Calculated properties

- PmLuO3 in R3c, no. 161: r2SCAN meta-GGA (remark: 4f moments left out) total magnetic moment per atom 0.0 μB/atom
- NbZnGa2 in I4/mmm, no. 139: r2SCAN meta-GGA total magnetic moment per atom 0.0 μB/atom
- Pr3Lu2Au4 in P63/mcm, no. 193: r2SCAN meta-GGA (remark: 4f moments left out) total magnetic moment per atom 0.0 μB/atom
- mercury telluride in Pa-3, no. 205: DFT (PBE) total magnetic moment per atom 0.0 μB/atom